Calculated properties

clean m-HfO₂(001), surface Hf atom (bonded to 5 O and H; 0.8 Å below the adsorbate-free surface's top heavy atom; one of 2 alike) beside reacted trisilylamine (split into H8NSi3 (on Hf and O) and H (on Hf)), at a coverage of 0.95/nm²; r²SCAN ΔSCF on r²SCAN+rVV10 geometries (remark: its lab check passed, but had no case like this; the surface is metastable, as it has a lower form; other products may be lower; less sure for a transition metal in a compound); ΔBE(Hf 4f7/2) vs. the substrate peak: 0.01 eV; initial-state Hf 4f7/2 chemical shift referenced to the substrate signal: -0.03 eV; final-state (screening) contribution to the Hf 4f7/2 binding energy shift from the substrate line: 0.04 eV